{"formula": "NiPt2O6", "sg": "P-31m", "xc": "r2SCAN+U", "mean phonon frequency [cm-1]": 387, "Debye temperature of the mean phonon frequency [K]": 743, "widest phonon gap [cm-1]": 114, "zero point energy [meV/atom]": 72.0, "isochoric specific heat at 298 K [J/(g K)]": 0.302}
{"formula": "L12 ZrIr₃", "xc": "r2SCAN meta-GGA", "vibrational free energy (50 K) [meV/atom]": 28, "vibrational free energy (100 K) [meV/atom]": 24, "vibrational free energy (200 K) [meV/atom]": 5, "vibrational free energy (298 K) [meV/atom]": -26, "vibrational free energy (600 K) [meV/atom]": -164, "vibrational free energy (1000 K) [meV/atom]": -406}